First-principles data

With DFT (PBEsol), we obtain for neutral Nb on the Fe site in cubic NbFe$_{2}$ (Fd$\bar{3}$m) (24-atom supercell) a N(E) within ~0.4 eV of E$_{F}$ of 1.325 states/eV per atom, a spin polarisation in the vicinity of the Fermi level of -5.38 %, a net spin magnetisation per cell of 9.998 μ_B and a largest atomic spin magnetic moment of 0.938 μ_B.